{"compound": "B20 cobalt monosilicide", "space_group": "P213", "method": "GFN1-xTB (tight binding)", "volume [Å3/atom]": 11.5}